According to r2SCAN, LaHfIr2 (P4/mmm, no. 123) (remark: without LO-TO splitting) has an ω_max(Γ) of 175 cm-1.